First-principles data

We ran r2SCAN with HSE06 band edges + a polaron self-interaction correction on Na on Al's site in InAl3As4 in P-43m (an ordered alloy) (remark: not converged with the cell's size; a charge may not be stable; such peaks were too low in GaN) and found that its free-to-bound emission peak (radiative electron capture, initial q = -1) is 0.88 eV.
We ran HSE06 on interstitial O in amorphous In-Ga oxide (In:Ga = 1:1) (at a site where it rests at charge 0 as a peroxide ion, with O bonded to Ga at 2.00 Å, In at 2.16 Å, and O bonded to In at 2.22 Å, In at 2.34 Å, In at 2.53 Å, Fermi level at the conduction band minimum, against ½O2) (remark: a learned potential made the glass; not checked against measurements, and a related check on crystals missed; a single hole may be bound too weakly; one site in one model; includes a lasting rearrangement of the glass) and found that its formation energy in charge state -1 is 0.48 eV.
When an extra Ir atom in organosilicate glass (SiCOH) with one methyl group to each Si (q = +1 e, averaged over the simulation cells) is calculated with r2SCAN (remark: the glass is a bond-switching model), the Q_Bader(Ir) at the initial minimum of the migration path is 0.05 e, the N↑ − N↓ in the initial state of migration is 0.0 μ_B, the dNN(Ir) in the initial state of migration is 1.58 Å and the lattice strain energy of the amorphous network before the migration jump is 7.61 eV.
When polar orthorhombic (Pca21) ZrO2 with Mg on 6.25% of the cation sites and Nb on 12.5% of the cation sites (stress-free, one quasi-random Zr26Nb4Mg2O64 cell) is calculated with r2SCAN+rVV10 (remark: not checked against measurements), the Hill average of the bulk modulus, KH is 190 GPa and the GH is 101 GPa.
When a free-standing (100) film of 6 cation layers cut from polar orthorhombic (Pca21) Hf0.5Zr0.5O2 (polar axis c, Hf and Zr in alternate planes, with 4 H2O taken up on each face per 26 Å² cell) is calculated with one-shot HSE06 on r2SCAN+rVV10 orbitals and geometries (remark: the same calculation in r2SCAN+rVV10 missed its lab check; the bare film is only metastable), the energy of adsorption on the initially bare film, per H₂O (negative when energetically favoured) is -0.857 eV.
We ran r2SCAN+rVV10 on a SnSSe (S-Sn-Se from the bottom) on ZrSe₂ bilayer with both layers on AbC sites (stacking listed bottom to top, anions in uppercase, layers strained to a common in-plane lattice constant) (remark: not checked against measurements) and found that its calculated band gap is 0.54 eV.
We ran PBEsol on HSE06 geometries on Cu_Zn–In_Zn in wurtzite zinc oxide in P6₃mc (charge +1, spin 1/2, about C1 symmetry, nucleus: O with 2 Zn at 1.99 Å, 1 In at 2.03 Å and 1 Cu at 2.14 Å, 2.14 Å from the atom with the most spin) and found that its eQV_zz/h at the ¹⁷O nucleus is -2.04 MHz and its spin-up minus spin-down electron count in the atom's Voronoi cell is 0.011 electrons.
When W_Hf–v_O in monoclinic hafnium oxide (charge -2, spin 1, on the O site with 3 Hf at a mean 2.08 Å, about C1 symmetry, nucleus: Hf with 7 O at 2.04 to 2.25 Å, 3.83 Å from the atom with the most spin) is calculated with DD-PBE0 on HSE06 geometries (remark: hardly checked against measurements for such a metal; the ground state is unsure; the isotropic part lacks core polarization), the Hf-177 isotropic HFCC is 6.37 MHz and the dipolar ¹⁷⁷Hf hyperfine coupling constant T (A∥ = a_iso + 2T) is -0.25 MHz.
When Zr at the Σ11 (113)[1-10] symmetric tilt grain boundary in fcc Al (one solute atom per 0.93 nm²) is calculated with r2SCAN (remark: not checked against measurements; may depend on the cell's size), the E(solute at its as-cleaved free-surface site) − E(solute on a substitutional site in bulk Al) is 0.80 eV.
When an O atom (bonded to 2 Si of the surface) of reacted SOCl2 (split into Cl2S (with no bond to the surface) and O (on Si)) on Si(100)-(2×1), with one OH and one H on each dimer, and every OH on the same side of the row (coverage 0.85 per nm²) is calculated with r2SCAN on r2SCAN+rVV10 geometries (remark: the surface is metastable, as it has a lower form; other products may be lower), the ground-state Bader charge of O is -1.63 e, the Bader charge on O in the core-hole state, including the charge of the hole is -0.96 e and the ΔN_Bader of the adsorbate (core-hole state minus ground state, overestimates charge transfer) is 0.28.
When an additional titanium atom in the amorphous HfSiO₄ matrix (charge state q = +3, electron chemical potential at midgap, average over the cells' most stable sites) is calculated with HSE06 on r2SCAN geometries (remark: not checked against measurements; a learned potential made the glass), the solution energy relative to a free titanium atom is -6.89 eV.
We ran r2SCAN on an O atom (bonded to 2 In and 2 Zn; 2.53 Å from the defect) at an O vacancy holding one H (charge -1; as H on metal; the missing O was bonded to 3 In and 1 Zn; nearest metals Zn at 1.7 Å, In at 1.9 Å, In at 2.7 Å, Zn at 3.1 Å and In at 3.2 Å) in amorphous mixed oxide of indium, gallium and zinc in the atomic proportions 5:1:6 (remark: not checked against measurements; a learned potential made the glass; metals trap two of the electrons, and in HSE06 such forms are almost never as stable as charge +1; without the cell's charged background, about 0.2 eV higher per unit of positive charge; with the core hole its sign may differ) and found that its initial-state oxygen 1s core-electron binding energy minus its mean value in the film without defects is -0.50 eV and its defect-induced initial-state shift in the O 1s binding energy of the same atom is -0.04 eV.
When the removal of one surface atom as Au(g) on S-covered Au(100) at a coverage of 17.8 S atoms/nm², starting from the clean surface (1.34 nm² surface cell) is calculated with RPBE//r2SCAN+rVV10 (remark: not checked against measurements; a rebuilt layer, which a real surface needn't reach; an upper bound), the minimum removal energy over the sites sampled, any ligands coming from the surface is 3.26 eV.
We ran PBEsol on HSE06 geometries on Ge_Si–Hf_Si in β-silicon nitride (charge -1, spin 1/2, about C1 symmetry, nucleus: Hf with 5 N at 2.00 to 2.66 Å, part of the defect and with the most spin) (remark: this charge is never the stable one) and found that its spin-up minus spin-down electron count in the atom's Voronoi cell is 0.338 electrons.
When a parallel bilayer of CdI2-type ZnI2 with its upper layer shifted 5/6 of the cell's long diagonal from AbC CaB stacking (stacking written bottom to top (capitals = anions), AbC AbC at 1/3) is calculated with r2SCAN+rVV10 (remark: not checked against measurements), the total energy relative to the AbC AbC-stacked bilayer is 41.33 meV per unit cell and the van der Waals gap (distance between facing atomic planes) is 3.939 Å.
When Zr_Cd in zincblende cadmium telluride in F4̄3m (M_tot = 0 μ_B at q = +2, M_tot = 1 μ_B at q = +1) is calculated with r2SCAN (remark: such values missed their lab check), the E_rel (q = +2, from the q = +1 geometry) is 0.21 eV, the Huang–Rhys factor in charge state +2, starting from the geometry of charge state +1 is 15, the ħΩ (charge +2, +2/+1 configuration coordinate) is 13 meV, the E_rel (q = +1, from the q = +2 geometry) is 0.22 eV, the Huang–Rhys factor in charge state +1, starting from the geometry of charge state +2 is 15 and the ħΩ (charge +1, +2/+1 configuration coordinate) is 14 meV.
When a Pt monomer at a close-packed step on Ta(110) is calculated with PBEsol (remark: the same calculation in r2SCAN+rVV10 missed its lab check on barriers), the diffusion barrier for hops on the terrace above the step is 0.690 eV, the step-edge diffusion barrier (hopping along the step's foot) is 0.638 eV, the Ea for step descent by hopping (initial state at the upper step edge) is 1.169 eV, the saddle-point energy for hopping down the step relative to the terrace-diffusion saddle point is 0.625 eV, the Eex for descent of the step (from the upper edge) is 0.860 eV and the Ehrlich–Schwoebel barrier for exchange (step-descent saddle energy minus terrace saddle energy) is 0.316 eV.
We ran r2SCAN+rVV10 on S-covered Ru(101̄0) at a coverage of 2.2 S atoms/nm², starting from the clean surface (0.92 nm² surface cell) (remark: r2SCAN+rVV10's magnetism here may be an artefact) and found that its number of severed backbonds in the slab cell is 0.
We ran transition-state theory on HSE06-D3(BJ)//r2SCAN+rVV10 on the etch step (*Ge)2(*GeH)Ge• + CH2F2(g) → (*Ge)2(*GeH)GeF + CH2F(g) (the dangling bond taking F from CH2F2) on (2×1)-reconstructed Ge(100) surface with each dimer atom capped by a single H (1.28 nm² surface cell) (remark: this method missed its lab check on barriers; semilocal DFT tends to lower or remove radicals' barriers) and found that its log10 of the rate of passage through the TS in s⁻¹ per free site from the gas-phase reactant at 1 Torr and 25 °C is -18.4, its log10 of the rate of passage through the TS in s⁻¹ per free site from the gas-phase reactant at 1 Torr and 250 °C is -9.1, its log10 of the rate of passage through the TS in s⁻¹ per free site from the gas-phase reactant at 1 Torr and 600 °C is -3.9, its log₁₀[k(25 °C)/s⁻¹] for reaction from the adsorbed complex is -11.0 and its log₁₀[k(250 °C)/s⁻¹] for reaction from the adsorbed complex is -0.8.
When the etch step (*NH)SiF(CH3)2 + HF(g) + NH3(g) → *NH2 + NH3(g) + SiF2(CH3)2(g) (HF breaking the last Si-N back bond, with NH3 as the proton's relay) on low-cristobalite SiO₂(101) carrying 4.9 single silanol (≡Si–OH) sites per nm² (1.63 nm² surface cell) is calculated with r2SCAN+rVV10 (remark: this method missed its lab check on barriers; a higher saddle may lie on the way; a proton is already shared or passed in the adsorbed state), the intrinsic activation barrier (referenced to the adsorbed reactants) is 0.63 eV and the overall activation energy (maximum energy rise from any state to any later state, desorption included) is 1.08 eV.
We ran RPBE ΔSCF on r2SCAN+rVV10 geometries on a Cl atom (bonded to Al) of intact adsorbed AlMeCl2 on Ir(111) with a quarter monolayer of O adsorbed at fcc hollows in a (2×2) pattern (surface coverage 0.98 nm⁻²) (remark: its lab check passed, but had no case like this; at best metastable, as a reacted form is lower) and found that its Cl 2p3/2 binding energy (referenced to the Fermi level, calibrated to one measured line) is 198.14 eV.
We ran PBEsol on HSE06 geometries on F_O–Hf_Y in cubic yttrium oxide (charge -1, spin 1/2, on the Y site with 6 O at a mean 2.28 Å, about C1 symmetry, nucleus: F with 3 Y at 2.26 to 2.38 Å, part of the defect, 2.32 Å from the atom with the most spin) and found that its spin-up minus spin-down electron count in the atom's Voronoi cell is 0.005 electrons.
When Cr_La in A-lanthanum oxide (M_tot = 3 μ_B at q = 0, M_tot = 4 μ_B at q = -1) is calculated with DD-r2SCAN + one-dimensional multiphonon theory with HSE06 coupling (remark: one vibration describes it poorly; from an extrapolated curve; depends on where the coupling is taken; such values missed their lab check badly, and real capture can be far faster), the direct non-radiative multiphonon capture cross-section for electrons at 300 K, defect initially in charge state 0 is 6.2e-17 cm².
We ran r2SCAN on GaP (F-43m) at a substitutional Mg doping level of 7.7×10²⁰ cm⁻³ (Ga-site dopant fraction x = 3.12%) (neutral dopants in a periodic supercell, lattice constants fixed at the undoped r2SCAN values, -43m site symmetry) (remark: not checked against measurements) and found that its average Mg nearest-neighbor distance is 2.457 Å, its Mg off-center displacement is 0.00 Å and its mean bond distance between the atom to be replaced and its first neighbours in the perfect host crystal is 2.361 Å.
When the exchange reaction SiH₂Br₂(g) + BH₃(g) → SiH₃Br(g) + BH₂Br(g) is calculated with r2SCAN-D4//ωB97X-D3(BJ) (remark: not checked against measurements), the enthalpy of the singlet transition state relative to the separated reactants at 298 K is 23.4 kJ mol⁻¹.
We ran r2SCAN+rVV10 on a single Co adatom at a square-microfacet (A-type) step on the Mg(0001) surface (remark: this method missed its lab check on metal adatoms; the adatom is metastable, as it's lower once it enters or rearranges the surface) and found that its ΔE_ads at the bottom of the step, from the free atom (negative for exothermic adsorption) is -3.352 eV.
We ran HSE06 on r2SCAN geometries on a Zn atom (bonded to 4 O; 3.29 Å from the defect) at interstitial H (charge +1; as a hydroxyl; nearest metals Ga at 2.5 Å, In at 2.7 Å, In at 3.0 Å, Zn at 3.0 Å and Ga at 3.1 Å) in amorphous mixed oxide of indium, gallium and zinc in the atomic proportions 1:2:1 (remark: such values missed their lab check; a learned potential made the glass) and found that its ⁶⁷Zn NMR quadrupolar coupling parameter C_Q is 28.9 MHz.
When one H atom on free-standing graphene with a divacancy rebuilt as three pentagons and three heptagons is calculated with r2SCAN+rVV10 (remark: barely checked against measurements), the binding energy Eb at the lowest-energy site (with respect to the isolated atom, positive for binding) is 2.65 eV, the adsorption energy referenced to ½ H₂, at the deepest site is -0.33 eV and the energy of the deepest site relative to adsorption on the pristine sheet is -1.80 eV.
We ran TASK on r2SCAN geometries on wurtzite CdSe (P6₃mc) in which 1.39% of the Cd sites hold Al, a dopant density of 2.4×10²⁰ cm⁻³ (periodic doping, neutral charge state, lattice vectors held at pristine r2SCAN+rVV10 values, SOC off) (remark: the same calculation in HSE06 missed its lab check) and found that its calculated Δ(EC − EV) on doping for the host-like band edges is -0.016 eV.
When an In atom (with a share of the trapped electrons; neighbours O at 2.08, 2.18 and 2.24 Å; nearest metal In at 2.97 Å; 1.56 Å from the defect) at an O vacancy (charge 0; the missing O was bonded to 3 In; nearest metals In at 1.6 Å, In at 2.2 Å, In at 2.6 Å, In at 2.8 Å and Ga at 3.0 Å) in a-InGaO (In:Ga = 3:1) is calculated with LAK ΔSCF on r2SCAN geometries (remark: not checked against measurements; a learned potential made the glass), the core-electron binding energy shift ΔCEBE of In 3d from the In mean in the defect-free film is -0.06 eV.
We ran DLPNO-CCSD(T)/CBS//B3LYP-D4 plus ωB97M-V/SMD solvation on Si–O bond cleavage in SiF₃-OSiH₃ (a cluster model of SiO₂) by HF₂⁻ in aqueous solution (no extra explicit waters, [etchant] = 1 mol/L, by an associative mechanism) (remark: this method missed its lab check; with so few waters the separated reactants lie too high, so the etchant seems too reactive) and found that its relative free energy ΔG of the adduct IM1 at 25 °C (separated reactants taken as zero) is -33.2 kJ mol⁻¹, its relative Gibbs energy of TS2 (Si-F formation and H transfer, 25 °C, separated reactants = 0) is 37.2 kJ mol⁻¹, its Gibbs free energy change from the separated reactants to the second intermediate, an adduct, at 25 °C is -43.9 kJ mol⁻¹, its relative Gibbs energy of TS3 (Si-O scission, 25 °C, separated reactants = 0) is -37.0 kJ mol⁻¹ and its relative free energy of the product complex (PC) at 25 °C, with the sum of the isolated reactants set to zero is -55.9 kJ mol⁻¹.
When the Ga_Al defect near the Al₂O₃-on-Al₀.₂₅Ga₀.₇₅N(0001) interface (4.8 Å inside the a-Al₂O₃ layer, measured from interface 1 with the Ga-face (0001) of Al₀.₂₅Ga₀.₇₅N, site bonded to 4 O atoms) is calculated with HISS (remark: one site in one model; one charge is only metastable; the glass itself may hold the carrier; the same calculation in HSE06 missed its lab check), the Fermi level position above the Al₀.₂₅Ga₀.₇₅N VBM where the stable charge state changes between 0 and -1 is 4.74 eV.